Calculations on orthorhombic CdHg3SeTe3 [No. 25] (at the lattice parameters of Hg3ZnSeTe3) with SOGGA (remark: without LO-TO splitting) yield an ω_max(Γ) of 178 cm-1.
With DFT (LDA), we obtain for cubic CdLiNbPt [No. 216] (remark: without LO-TO splitting) an ω_max(Γ) of 416 cm-1.
Calculations on monoclinic AuBi3Co [No. 11] with DFT-PBEsol (remark: without LO-TO splitting) yield an ω_max(Γ) of 239 cm-1.
With N12, we obtain for SiN2 [Pa-3] (+1% uniaxial strain along [111]) (remark: without LO-TO splitting) an ω_max(Γ) of 1018 cm-1.
Calculations on LuCuSi [P63mc] (+3% biaxial strain in the (0001) plane, other dimensions held) with PET-OMat-S (machine-learned potential) (remark: without LO-TO splitting) yield an ω_max(Γ) of 280 cm-1.
Calculations on orthorhombic Ag4CaP2 [No. 65] (+1.6% equibiaxial strain in (001)) with PET-MAD-S 1.6 (machine-learned potential) (remark: without LO-TO splitting) yield an ω_max(Γ) of 344 cm-1.
With WC, we obtain for rhombohedral Al3CoTa2 [No. 166] (remark: without LO-TO splitting) an ω_max(Γ) of 563 cm-1.
Calculations on tetragonal Pt8Ti [No. 139] with DFT-r2SCAN (remark: without LO-TO splitting) yield an ω_max(Γ) of 217 cm-1.
With DFT-r2SCAN, we obtain for tetragonal BaRh2Sn2 [No. 139] (remark: without LO-TO splitting) an ω_max(Γ) of 219 cm-1.
Calculations on MgIn3O [Pm-3m] with DFT-HSE06 (remark: without LO-TO splitting) yield an ω_max(Γ) of 129 cm-1.
Calculations on cubic perovskite BaNbO3 [Pm-3m] (at 5 GPa) with DFT-PBEsol (remark: without LO-TO splitting) yield an ω_max(Γ) of 574 cm-1.
Calculations on Y6AlSnC2 [Fm-3m] with MACE-MPA-0 (machine-learned potential) (remark: without LO-TO splitting) yield an ω_max(Γ) of 454 cm-1.